DFT results

With r²SCAN+rVV10, we obtain for Fm-3m Ag(111) on I4/mmm Tb2O2Te(103) a shortest distance across the interface of 2.36 Å and an interface dipole potential of 0.952 eV.
Calculations on Al(100) on InGaAs2(100) [zincblende (110)], coincidence cell 3 with r²SCAN+rVV10 yield a shortest distance across the interface of 2.56 Å and an interface dipole potential of -0.00180 eV.
With r²SCAN+rVV10, we obtain for Ni(100) on MgS(100) a shortest distance across the interface of 2.24 Å and an interface dipole potential of 2.25 eV.
With r²SCAN+rVV10, we obtain for Au(111) on CsCuO(110) a shortest distance across the interface of 3.64 Å and an interface dipole potential of 3.39 eV.
With r²SCAN+rVV10, we obtain for Ag(110) on Ca2SiO4(100) a shortest distance across the interface of 2.33 Å and an interface dipole potential of 1.81 eV.
With r²SCAN+rVV10, we obtain for ZrH2(112) on polar orthorhombic ZrO2(100) a shortest distance across the interface of 2.11 Å and an interface dipole potential of -0.867 eV.
Calculations on Pm-3m SrHg(100) on I-42d CdSiAs2(101) with r²SCAN+rVV10 yield a shortest distance across the interface of 2.94 Å and an interface dipole potential of -1.10 eV.
With r²SCAN+rVV10, we obtain for ZnSe(110) on BiFeO3(11-20) a shortest distance across the interface of 1.96 Å.
Calculations on LaZn5(10-10) on Ba2ZnO3(001) with r²SCAN+rVV10 yield a shortest distance across the interface of 2.01 Å and an interface dipole potential of 2.42 eV.
Calculations on Mo2GaC(0001) on SrMg2Sb2(0001) with r²SCAN+rVV10 yield a shortest distance across the interface of 2.67 Å and an interface dipole potential of 1.88 eV.
Calculations on ScS(100) on InVO4(001) with r²SCAN+rVV10 yield a shortest distance across the interface of 1.94 Å and an interface dipole potential of -1.46 eV.
Calculations on PtSi(101) on Ba2ZrS4(110) with r²SCAN+rVV10 yield a shortest distance across the interface of 2.26 Å and an interface dipole potential of 0.578 eV.
Calculations on ZrSi2(010) on ZnSe(100), coincidence cell 2 with r²SCAN+rVV10 yield a shortest distance across the interface of 2.57 Å and an interface dipole potential of -0.865 eV.
Calculations on A15 W(110) on Lu2Sn2O7(110) with r²SCAN+rVV10 yield a shortest distance across the interface of 1.86 Å and an interface dipole potential of 0.366 eV.
With r²SCAN+rVV10, we obtain for P63/mmc Cr2AlC(0001) on I4/mmm BaO2(001) a shortest distance across the interface of 1.84 Å and an interface dipole potential of -0.316 eV.
Calculations on V(110) on ZnSiN2(100) with r²SCAN+rVV10 yield a shortest distance across the interface of 2.00 Å and an interface dipole potential of 0.804 eV.
Calculations on Mo(110) on Lu2Si2O7(110) with r²SCAN+rVV10 yield a shortest distance across the interface of 2.19 Å and an interface dipole potential of 1.25 eV.
With r²SCAN+rVV10, we obtain for TaNi2(112) on CaTe(100) a shortest distance across the interface of 2.52 Å and an interface dipole potential of 1.17 eV.
With r²SCAN+rVV10, we obtain for Fm-3m Ag(110) on Ibam SiSe2(010), fit 4 a shortest distance across the interface of 2.71 Å and an interface dipole potential of 0.331 eV.
With r²SCAN+rVV10, we obtain for Ag(111) on ThS2(001), coincidence cell 2 a shortest distance across the interface of 2.58 Å and an interface dipole potential of 0.649 eV.
Calculations on P63/mmc Re(0001) on Fd-3m Lu2Ti2O7(110) with r²SCAN+rVV10 yield a shortest distance across the interface of 1.96 Å and an interface dipole potential of 1.70 eV.
Calculations on LiCoO2(0001) on trigonal SiO2(10-10) with r²SCAN+rVV10 yield a shortest distance across the interface of 1.70 Å and an interface dipole potential of -5.68 eV.
Calculations on P63/mmc Re(0001) on R-3 ZnGeO3(0001) with r²SCAN+rVV10 yield a shortest distance across the interface of 2.48 Å and an interface dipole potential of 1.42 eV.
Calculations on Al(110) on Cu3TaSe4(110), coincidence cell 2 with r²SCAN+rVV10 yield a shortest distance across the interface of 2.47 Å.